First-principles data

[LC-ωPBE-D3(BJ)/SMD//B3LYP-D4] aqueous Si–Si hydrolysis of the silicon model cluster Si(OH)3–SiH3, microsolvated by 2 additional waters, in pure water, associative channel (remark: this method missed its lab check; a structure keeps a stray imaginary mode): free energy of the third intermediate, with the bond cleaved and a new group attached to the centre, with respect to the isolated reactants at 25 °C = 101.5 kJ/mol